1. CoNi (space group Pnma): HSE (remark: doubtful: the cell isn't fully relaxed) density of states within about 0.2 eV of the Fermi level 0.423 states/eV per atom, spin polarisation near the Fermi level -46.30 %, largest spin moment on one atom 2.147 μB [expt.: CoNi (Fm-3m): ordered moment 1.8 μB (for Co, neutron diffraction)]
2. UPdSn (space group P6/mmm): LDA+SOC density of states within about 0.2 eV of the Fermi level 2.024 states/eV per atom
3. Ca2TlGaN2 (space group P4mm): r²SCAN (remark: doubtful: the k-mesh, or the interpolation on it, may be too coarse) density of states within about 0.2 eV of the Fermi level 0.126 states/eV per atom
4. NbRuGe (space group P-6m2): GGA-PBEsol density of states within about 0.2 eV of the Fermi level 0.500 states/eV per atom, mean Fermi velocity 5.659 10⁵ m/s, shear modulus (Hill average) 93.60 GPa, Young's modulus (Hill average) 246.9 GPa, elastic constant C11 410.2 GPa, elastic constant C12 227.0 GPa
5. MgLa2MoO6 (space group R-3): PBEsol+SOC density of states within about 0.2 eV of the Fermi level 0.444 states/eV per atom, largest spin moment on one atom 1.471 μB, largest orbital moment on one atom, in size 0.124 μB
6. PdGeSe4 (space group P2/m), +3% biaxial strain in the (100) plane: rev-vdW-DF2 density of states within about 0.2 eV of the Fermi level 0.341 states/eV per atom, energy relative to the unstrained cell 16.12 meV/atom, mean in-plane stress, positive in tension 3.729 GPa
7. rock-salt GaTe (space group Fm-3m), +0.75% uniaxial strain along [001]: HSE density of states within about 0.2 eV of the Fermi level 0.387 states/eV per atom, mean Fermi velocity 11.57 10⁵ m/s, energy relative to the unstrained cell -0.236 meV/atom, uniaxial stress, positive in tension -0.354 GPa
8. Ni3P2 (space group P-4m2): HSEsol+SOC density of states within about 0.2 eV of the Fermi level 0.431 states/eV per atom
9. Hf2IrSi2 (space group C2/m): TM density of states within about 0.2 eV of the Fermi level 0.461 states/eV per atom
10. Ag2InGa4 (space group C2/m): optB88-vdW density of states within about 0.2 eV of the Fermi level 0.331 states/eV per atom
11. CeCoAs2 (space group P4/nmm), in the CePdAs2 lattice: r²SCAN density of states within about 0.2 eV of the Fermi level 1.232 states/eV per atom, spin polarisation near the Fermi level 44.76 %, largest spin moment on one atom 0.890 μB
12. beta-Cr2N (space group P-31m), -1.6% uniaxial strain along [0001]: revTPSS density of states within about 0.2 eV of the Fermi level 1.008 states/eV per atom
13. Ti3Cu2In3 (space group P-62m), +1.6% (0001) biaxial strain: TM density of states within about 0.2 eV of the Fermi level 0.762 states/eV per atom, spin polarisation near the Fermi level -26.62 %, largest spin moment on one atom 0.136 μB
14. PtRhNiAl3 (space group P4mm), uniaxially strained by +2.4% along [110]: r2SCAN+rVV10 density of states within about 0.2 eV of the Fermi level 0.424 states/eV per atom, energy relative to the unstrained cell 3.865 meV/atom, uniaxial stress, positive in tension 3.564 GPa
15. Zr5Ni4Al (space group P4/m), under uniaxial strain of +1.6% in the [110] direction, other dimensions fixed: optPBE-vdW density of states within about 0.2 eV of the Fermi level 0.719 states/eV per atom
16. NbIr3 (space group Pm-3m): PBEsol+D3(BJ) density of states within about 0.2 eV of the Fermi level 0.381 states/eV per atom, mean Fermi velocity 6.293 10⁵ m/s, shear modulus (Hill average) 238.7 GPa, Young's modulus (Hill average) 589.1 GPa, elastic constant C11 603.2 GPa, elastic constant C12 252.3 GPa
17. Li2CaAg2As2 (space group R-3m), uniaxially strained by -0.75% along [0001]: mBEEF density of states within about 0.2 eV of the Fermi level 0.086 states/eV per atom, energy relative to the unstrained cell 0.353 meV/atom, uniaxial stress, positive in tension -0.655 GPa
18. Fe4Ni (space group I4/m): GGA-PBEsol (remark: doubtful: the average over energy may be far from the value at the Fermi level itself, and can even change the other way) density of states within about 0.2 eV of the Fermi level 1.029 states/eV per atom
19. PtCu3Al4 (space group P4/mmm): revTPSS density of states within about 0.2 eV of the Fermi level 0.239 states/eV per atom
20. Au4Si (space group I4/m): HISS+SOC density of states within about 0.2 eV of the Fermi level 0.191 states/eV per atom
21. OsCoSn4 (space group I422): GGA-PBEsol density of states within about 0.2 eV of the Fermi level 0.567 states/eV per atom
22. MnFePdNi5 (space group Amm2): HSEsol density of states within about 0.2 eV of the Fermi level 0.167 states/eV per atom, spin polarisation near the Fermi level 20.09 %, largest spin moment on one atom 3.959 μB
23. In2BiS (space group P4/mmm): r²SCAN density of states within about 0.2 eV of the Fermi level 0.337 states/eV per atom, mean Fermi velocity 9.528 10⁵ m/s
24. Ca2WO4 (space group I4/mmm): r²SCAN density of states within about 0.2 eV of the Fermi level 0.322 states/eV per atom